Crystal & Symmetry & Case & Functional & Remark & Result \\
\hline
H_i point defect near the interface of a-Al$_{2}$O$_{3}$ on a-SiO$_{2}$ & - & z = 3.5 Å into a-SiO$_{2}$ (z = 0 at interface 2), nearest bonded atoms 1 O at q = +1 and 2 Al at q = -1 & HISS & one site in one model; not converged with the cell's size; its depth differs with its charge; the same calculation in HSE06 missed its lab check & U_eff (q = 0) -2.75 eV \\
zinc-blende GaP & F-43m & Sn on P's site, charge -1, no free-carrier scattering, 1e20 defects/cm³ & r²SCAN + T-matrix and Boltzmann transport & this method missed its lab check on dopants that give free carriers & mean phonon-defect scattering rate τ⁻¹ at 0.5 THz from the mass perturbation V$_{M}$ alone 0.015 ns⁻¹; mean phonon-defect scattering rate τ⁻¹ at 1 THz from the mass perturbation V$_{M}$ alone 0.29 ns⁻¹; mean phonon-defect scattering rate τ⁻¹ at 1.5 THz from the mass perturbation V$_{M}$ alone 2.3 ns⁻¹; mean phonon-defect scattering rate τ⁻¹ at 2 THz from the mass perturbation V$_{M}$ alone 16 ns⁻¹; mean phonon-defect scattering rate τ⁻¹ at 3 THz from the mass perturbation V$_{M}$ alone 34 ns⁻¹ \\
isolated neutral Sn–Pt atom pair & - & head-on impact, CM-frame energies, lowest electronic state obtained & scalar-relativistic CCSD(T) & not checked against measurements; lacks spin-orbit coupling, which matters here & apsis of the collision at 1 eV 1.871 Å; apsis of the collision at 3 eV 1.818 Å; apsis of the collision at 10 eV 1.693 Å; apsis of the collision at 30 eV 1.513 Å; apsis of the collision at 100 eV 1.261 Å; apsis of the collision at 300 eV 1.011 Å \\
gas-phase reaction SiMe3(OMe) + H2O → SiMe3(OH) + MeOH & - & - & CCSD(T)//PBE0-D3(BJ) & not checked against measurements & ΔrH(298 K) 5.8 kJ mol⁻¹ \\
Pbcn-phase HfO$_{2}$:W (W on 6.25% of cation sites) with compensating cation vacancies on 3.12% of cation sites & - & fully relaxed Hf$_{29}$W$_{2}$O$_{64}$ supercell, one special quasi-random structure & HSE06 on r²SCAN+rVV10 geometries & not checked against measurements & computed energy gap (counting any defect levels) 4.41 eV \\
gas-phase reaction HfCpCl3 + cyclo[OSiH2OSiH2OSiH2OSiH2] → Hf(OSiH2OSiH2OSiH2OSiH2Cl)CpCl2 & - & second reactant: a molecular model of a siloxane ring of four Si; surface modeled: silica & ωB97X-D3(BJ) & - & d(Hf-Cl) for the reacting bond of reactant 1 2.35 Å; Mayer bond order in reactant 1 of the Hf–Cl bond involved in the reaction 1.10; Hirshfeld atomic charge on hafnium in reactant 1 0.56 e; bond distance d(Si–O) (reactant 2, reacting bond) 1.63 Å; MBO(Si–O) for the reacting bond in the second reactant 1.12; second reactant's Hirshfeld charge on the reaction-site silicon atom 0.5 e \\
HfO$_{2}$($\bar{1}$11) (monoclinic, hydroxylated, 2.3 terminal OH nm⁻² + 2.3 bridging OH nm⁻²) & - & surface Hf atom (bonded to 6 O, and to N of the adsorbate; 1.5 Å below the adsorbate-free surface's top heavy atom) beside the adsorbed product of the step O-H* + O-Hf(NEt2)3* → (O)2Hf(NEt2)2* + HNEt2 (earlier: Hf(NEt2)4 binds at O-H and loses NEt2 as HNEt2), areal coverage of 0.76 per square nanometer & PBEsol ΔSCF on r²SCAN+rVV10 geometries & its lab check passed, but had no case like this; the product may have lower forms; less sure for a transition metal in a compound & ΔBE(Hf 4f7/2) vs. the substrate peak -0.16 eV \\
gas-phase dissociative ionization e⁻ + SnH2Me → SnHMe + H⁺ + 2 e⁻ & - & - & r²SCAN-D4//ωB97X-D3(BJ) & not checked against measurements & 0 K thermochemical limit for the reaction 15.72 eV \\
orthorhombic titanium disilicide & Fddd, No. 70 & Ag diffusion via vacancies, occupying the Ti lattice site, associated with a missing Ti atom, lattice constants in the order c > b > a & r2SCAN & not checked against measurements; an upper bound; activation energies built on it missed their lab check & 3D migration barrier 4.22 eV; maximum saddle-point energy of the dopant-moving jumps, with the lowest dopant–vacancy pair as zero 3.53 eV \\
amorphous In-Ga oxide (In:Ga = 1:1) & - & O atom (bonded to 2 In and 1 Ga; 2.73 Å from the defect) at interstitial H (charge +1; as a hydroxyl; nearest metals In at 2.7 Å, In at 2.7 Å, Ga at 2.8 Å, In at 2.8 Å and In at 2.9 Å) & LAK on r²SCAN geometries & such values missed their lab check; a learned potential made the glass; includes a lasting rearrangement of the glass & electric quadrupole coupling constant C_Q of the O-17 nucleus 4.67 MHz \\
adsorbed CO$_{2}$ on amorphous Al$_{2}$O$_{3}$ at an OH coverage of 7.2 groups per nm² & - & adsorbed without dissociation, 0.90/nm² & rev-vdW-DF2//r²SCAN+rVV10 & not checked against measurements; one small patch, and a learned potential made the glass; the surface is metastable, as it has a lower form; at best metastable, as a reacted form is lower in r2SCAN+rVV10 & E$_{ads}$ (negative for stable adsorption) -0.42 eV \\
solid Ga(C5H7O3)3 (C5H7O3 has SMILES COC(=O)C=C(C)[O-]) & - & molecular solid, P$\bar{1}$, 2 f.u. per primitive cell, assumed isostructural with the aluminum analogue & PBE0-D4//rev-vdW-DF2 & the same calculation in rev-vdW-DF2 missed its lab check on differences between like compounds & ΔE$_{sub}$ (static, no vibrations) 133.0 kJ mol⁻¹; heat of sublimation at 298 K (approximated as static energy − 2RT) 128.0 kJ mol⁻¹; D4 vdW part of the vibrationless sublimation energy 131.3 kJ mol⁻¹ \\
gaseous PdCp & - & name: (cyclopentadienyl)palladium & ωB97M-V without VV10//ωB97X-D3(BJ) & a structure keeps a stray imaginary mode & dipole moment 1.65 D \\
amorphous In-Zn oxide (In:Zn = 1:3) & - & O atom (neighbours Zn at 1.91 Å (which has 4 O), Zn at 2.06 Å (5 O), Zn at 2.08 Å (4 O), In at 2.15 Å (5 O)), defect-free, quenched sample 1, 1 eV broadening, energy scale calibrated to ZnO's measured peak & LAK with a full core hole on r²SCAN geometries & such values missed their lab check; a learned potential made the glass & O K-edge onset energy (σ = 0.25 Mb) 531.40 eV; O K-edge absorption centroid position in the 528–548 eV window 538.51 eV; O K-edge XANES peak energy (peak 1 of 3) 533.8 eV; O K-edge XAS peak position (peak 2 of 3) 538.0 eV; hν at O K-edge XAS peak 3 of 3 541.1 eV \\
clean ruthenium (0001) surface & - & reaction [C2H3O2]* + HfCpCl3 → Cl* + [C2H3O2]Hf(C5H5)Cl2* (HfCpCl3 = trichloro(cyclopentadienyl)hafnium) at a full inhibitor layer of acetic acid (bound by AcOH → C2H3O2* + ½ H2; 7.6 per nm²), 1.57 nm² supercell, gas pressure 10 Pa & transition-state theory on rev-vdW-DF2//r²SCAN+rVV10 & not checked against measurements; a higher saddle may lie on the way; with estimated vibrations & E$_{a}$(from adsorbed state, 250 °C) in the Arrhenius rate law 2.52 eV; lg(k/s⁻¹) for the reaction starting from the adsorbed state, 250 °C -12.5; log10 of the reaction probability at 250 °C -27.8 \\
the gas-phase dissociative electron attachment e⁻ + HfOBr → HfO⁻ + Br & - & - & PBE0-D3(BJ)//ωB97X-D3(BJ) & not checked against measurements; includes a large, rough spin-orbit shift & 0 K thermochemical limit for the reaction 3.07 eV \\
2H-tungsten diselenide & - & Cu$_{W}$ & HSE06 & less sure for a partly filled d or f shell; this method missed its lab check & acceptor ionization energy (-1/0) 0.56 eV; charge-state transition level (-1/0) under the CBM 0.96 eV; charge-state transition level (-2/-1) referenced to the VBM 1.19 eV; charge-state transition level (-2/-1) under the CBM 0.32 eV \\
the gas-phase dissociation ZrCl3I → ZrCl3 + I & - & - & r²SCAN-D4//ωB97X-D3(BJ) & not checked against measurements & bond dissociation energy D_0 3.44 eV \\
monoclinic IGZO & P2/m, No. 10 & N$_{i}$, cation-ordered structure, total magnetic moment 2 μB for q = +1 and 1 μB for q = 0, metastable configuration at q = +1 & HISS & one charge is never the lowest (negative U); such barriers missed their lab check, and real ones can be far lower & classical barrier for electron capture at charge state +1 (configuration-coordinate diagram) 0.00 eV; non-radiative electron-capture barrier by Marcus theory, starting from charge state +1 0.00 eV; classical barrier for hole capture at charge state 0 (configuration-coordinate diagram) 0.19 eV; E$_{b}$ (Marcus), hole capture, q = 0 0.11 eV \\
amorphous In-Zn-O with In:Zn = 1:5 & - & O atom (neighbours Zn at 1.90 Å (which has 3 O), Zn at 2.04 Å (4 O), Zn at 2.07 Å (4 O), In at 2.25 Å (5 O); 2.16 Å from the defect) at an O vacancy (charge +1; the missing O was bonded to 4 Zn; nearest metals Zn at 1.9 Å, Zn at 1.9 Å, Zn at 2.0 Å, Zn at 2.1 Å and Zn at 3.5 Å) & r2SCAN & a learned potential made the glass; it may ionize in a larger cell; this form is never the stable one in HSE06 & l = 0 component of the spin population in the atom's PAW augmentation sphere 0.005 electrons; α minus β p-electron population in the atom's PAW sphere 0.035 electrons \\
H atom transfer from adsorbed CH$_{3}$CH$_{2}$CH$_{3}$ to the Si-terminated NiSi$_{2}$(111) surface, leaving CH$_{3}$CHCH$_{3}$* & - & - & optB88-vdW//rev-vdW-DF2 & not checked against measurements & reaction energy relative to isolated adsorbed species, without coadsorbate interactions -0.37 eV \\
amorphous indium gallium zinc oxide with an atomic ratio of In:Ga:Zn = 2:1:3 & - & O atom (bonded to 1 In and 2 Zn; 3.39 Å from the defect) at an O vacancy (charge 0; the missing O was bonded to 1 In, 2 Ga and 1 Zn; nearest metals Ga at 1.5 Å, In at 1.9 Å, Zn at 2.0 Å, Ga at 2.4 Å and In at 3.2 Å) & HSE06 on r²SCAN geometries & such values missed their lab check; a learned potential made the glass & electric quadrupole coupling constant C_Q of the O-17 nucleus 5.51 MHz \\
Ta2C & P-3m1 & dissolved Ru, rich limits set by the pure elements or spontaneous vacancies, ignoring other compounds & RPBE on r²SCAN geometries & not checked against measurements; a lower, disordered structure isn't counted; this route is in doubt & equilibrium activation energy for diffusion by the interstitial mechanism, relative to its most stable site (Ta-rich limit) 6.94 eV; equilibrium activation energy for diffusion by the interstitial mechanism, relative to its most stable site (C-rich limit) 7.93 eV \\
Nb3Al2C & P4132 & r2SCAN structure & HSE06 + Boltzmann transport with a constant mean free path & not checked against measurements & transverse orbital magnetoresistance Δρ/ρ at Bλ = 100 T nm (averaged over three axes) 3.9 %; transverse orbital magnetoresistance Δρ/ρ at Bλ = 1000 T nm (averaged over three axes) 150 %; orbital magnetoresistance with field parallel to current (average of three axes, B times mean free path = 100 T nm) 1.5 %; orbital magnetoresistance with field parallel to current (average of three axes, B times mean free path = 1000 T nm) 25 % \\
rutile TiO2 & - & (111) film at 0% biaxial strain, space group I212121, the ideal rutile cell's axes a ≤ b & PBEsol & not checked against measurements; its symmetry isn't settled & cell parameter a 4.593 Å; b lattice parameter 4.593 Å; lattice constant c 2.939 Å; unit-cell volume per formula unit (V/Z) 31.00 Å³ \\
single Li atom on freestanding 1T-HfSe$_{2}$ monolayer with one Se vacancy in the top Se layer & - & - & RPBE on r²SCAN+rVV10 geometries & the same calculation in r2SCAN+rVV10 missed its lab check; a site away from the opening is lower & E$_{ads}$ at the most favorable site, referenced to the isolated atom, positive for binding 2.20 eV; most favourable site energy, adatom on the perfect sheet taken as zero 0.24 eV \\
aqueous half-reaction [Cu(C2H4NO2)2(H2O)] + e⁻ ⇌ [Cu(C2H4NO2)2]⁻ + H2O & - & ligand, in any protonation state: glycinate & ωB97M-V/SMD//B3LYP-D4 with 12 explicit outer waters & the method's mean absolute error on like measurements is 0.19 V & standard reduction potential E° versus the standard hydrogen electrode -0.23 V \\
the aqueous equilibrium [Ga(H2O)6]³⁺ + C2H4NO2⁻ ⇌ [Ga(C2H4NO2)(H2O)4]²⁺ + 2 H2O & - & ligand, in any protonation state: acetohydroxamate & LC-ωPBE-D3(BJ)/SMD//B3LYP-D4 with no outer waters & the same calculation in ωB97M-V/SMD missed its lab check; the method's mean absolute error on like measurements is 8.8 log units & log10 K$_{assoc}$ at T = 25 °C 27.4 \\
elementary step Al(CH$_{3}$CH(CH$_{2}$)CH$_{3}$)Cl* → CH$_{3}$CH(CH$_{2}$)CH$_{3}$* + AlCl* on Al$_{3}$Ti(110) (Al termination) & - & - & rev-vdW-DF2 & this method puts whole depositions too far uphill & reaction energy relative to isolated adsorbed species, without coadsorbate interactions 0.49 eV \\
gaseous AlH2(NEt2) & - & name: (diethylamido)dihydridoaluminium & r²SCAN-D4//ωB97X-D3(BJ) & not checked against measurements & adiabatic IE 7.72 eV \\
isolated neutral Co–Y atom pair & - & head-on impact, CM-frame energies, lowest electronic state obtained & scalar-relativistic LDA & not checked against measurements & apsis of the collision at 1 eV 1.482 Å; apsis of the collision at 3 eV 1.442 Å; apsis of the collision at 10 eV 1.345 Å; apsis of the collision at 30 eV 1.197 Å; apsis of the collision at 100 eV 0.989 Å; apsis of the collision at 300 eV 0.793 Å \\
a-Ga$_{2}$O$_{3}$ & - & Ga atom (bonded to 4 O; 2.96 Å from the defect) at an O vacancy holding one H (charge +1; as H on metal; the missing O was bonded to 3 Ga; nearest metals Ga at 1.9 Å, Ga at 2.2 Å, Ga at 2.3 Å, Ga at 3.3 Å and Ga at 3.7 Å) & r2SCAN & such values missed their lab check; a learned potential made the glass; the sign means little, as η is near 1 & C_Q(⁷¹Ga) -17.2 MHz; quadrupolar asymmetry parameter η$_{Q}$ 0.93 \\